Ca3WO6 [P21/c], +1.2% uniaxial strain along [100] / DFT (r2SCAN) / photon energy at which the absorption coefficient reaches 10 μm⁻¹: 4.046 eV / optical reflectivity at a wavelength of 589 nm: 13.93 % / refractive index at a wavelength of 589 nm: 2.191 / k at 589 nm: 0.000 / refractive index at a wavelength of 193 nm: 1.594 / k at 193 nm: 0.554
Mg₃BN₃ [P4/mmm, no. 123], under biaxial strain of +2% in the (001) plane / mBJ / photon energy at which the absorption coefficient reaches 10 μm⁻¹: 4.391 eV / optical reflectivity at a wavelength of 589 nm: 11.76 % / refractive index at a wavelength of 589 nm: 2.043 / k at 589 nm: 0.030 / refractive index at a wavelength of 193 nm: 2.321 / k at 193 nm: 0.569
thortveitite-type Mg2As2O7 [C2/m], +1% uniaxial strain along [010] / PBEsol0 / photon energy at which the absorption coefficient reaches 10 μm⁻¹: 7.124 eV / optical reflectivity at a wavelength of 589 nm: 6.270 % / refractive index at a wavelength of 589 nm: 1.668 / k at 589 nm: 0.000 / refractive index at a wavelength of 193 nm: 1.909 / k at 193 nm: 0.044
alpha-SeO₂, applied [110]–[001] shear of +6.75% / MGGAC / photon energy at which the absorption coefficient reaches 10 μm⁻¹: 4.746 eV / optical reflectivity at a wavelength of 589 nm: 11.93 % / refractive index at a wavelength of 589 nm: 2.055 / k at 589 nm: 0.000 / refractive index at a wavelength of 193 nm: 2.001 / k at 193 nm: 1.370 [experimental value: unstrained SeO2 (P42/mbc): refractive index = 1.76 (at 589 nm)]
Ba3Lu2O6 [I4/mmm] / DFT-PBEsol / photon energy at which the absorption coefficient reaches 10 μm⁻¹: 3.930 eV / optical reflectivity at a wavelength of 589 nm: 14.51 % / refractive index at a wavelength of 589 nm: 2.231 / k at 589 nm: 0.000 / refractive index at a wavelength of 193 nm: 2.392 / k at 193 nm: 1.169
KCsTeF₆ [P312, no. 149], applied [0001]–[112̄0] shear of +1.2% / DFT (r2SCAN) / photon energy at which the absorption coefficient reaches 10 μm⁻¹: 4.649 eV / optical reflectivity at a wavelength of 589 nm: 4.694 % / refractive index at a wavelength of 589 nm: 1.553 / k at 589 nm: 0.000 / refractive index at a wavelength of 193 nm: 1.344 / k at 193 nm: 0.001
α-PbO2-type SnO2 [Pbcn], +1.2% uniaxial strain along [001] / LAK / photon energy at which the absorption coefficient reaches 10 μm⁻¹: 4.477 eV / optical reflectivity at a wavelength of 589 nm: 10.77 % / refractive index at a wavelength of 589 nm: 1.977 / k at 589 nm: 0.000 / refractive index at a wavelength of 193 nm: 2.170 / k at 193 nm: 0.449 [experimental value: unstrained SnO2 (P42/mnm): refractive index = 1.997 (at 589 nm)]
NbInP₂O₈ [C2/m, no. 12], at 6 gigapascals / hybrid DFT (HSE06) / photon energy at which the absorption coefficient reaches 10 μm⁻¹: 2.309 eV / optical reflectivity at a wavelength of 589 nm: 15.49 % / refractive index at a wavelength of 589 nm: 2.292 / k at 589 nm: 0.102 / refractive index at a wavelength of 193 nm: 1.873 / k at 193 nm: 0.977
Ca₄TeSF₄ [Cmmm, no. 65] / B3PW91 / photon energy at which the absorption coefficient reaches 10 μm⁻¹: 4.424 eV / optical reflectivity at a wavelength of 589 nm: 11.80 % / refractive index at a wavelength of 589 nm: 2.046 / k at 589 nm: 0.000 / refractive index at a wavelength of 193 nm: 2.743 / k at 193 nm: 1.338
Mg2SnSiN4 [I-42m], -0.5% uniaxial strain along [001] / hybrid DFT (HSE06) / photon energy at which the absorption coefficient reaches 10 μm⁻¹: 4.738 eV / optical reflectivity at a wavelength of 589 nm: 13.37 % / refractive index at a wavelength of 589 nm: 2.153 / k at 589 nm: 0.000 / refractive index at a wavelength of 193 nm: 2.441 / k at 193 nm: 1.039
wolframite-type NbInO₄, uniaxial strain ε = +1.5% along [010] / LAK / photon energy at which the absorption coefficient reaches 10 μm⁻¹: 4.079 eV / optical reflectivity at a wavelength of 589 nm: 15.70 % / refractive index at a wavelength of 589 nm: 2.313 / k at 589 nm: 0.000 / refractive index at a wavelength of 193 nm: 1.870 / k at 193 nm: 1.158
TaBiO₄ [I4₁/amd, no. 141] / DFT (r2SCAN) / photon energy at which the absorption coefficient reaches 10 μm⁻¹: 4.590 eV / optical reflectivity at a wavelength of 589 nm: 14.88 % / refractive index at a wavelength of 589 nm: 2.256 / k at 589 nm: 0.000 / refractive index at a wavelength of 193 nm: 2.641 / k at 193 nm: 1.512